DFT results

We ran GW (G₀W₀@PBE) on HfTiZr2O8 (I-42m) (+2.25% biaxial strain in the (001) plane) and found that its calculated band-gap energy is 5.18 eV.
When HfZrO4 (P-4m2) (on the lattice of HfTiO4) is calculated with hybrid DFT (HSE06), the calculated band-gap energy is 5.93 eV.
We ran rev-vdW-DF2 on SnGe4STe4 (R3m) and found that its V/N is 27.1 Å³ per atom.
When HfNiSi (F-43m) is calculated with PET-OMat-S+D3(BJ) (machine-learned potential), the v_L (polycrystal) is 5.596 km/s, the polycrystalline shear wave velocity is 3.215 km/s and the elastic-constant Debye temperature T_D is 425.9 K.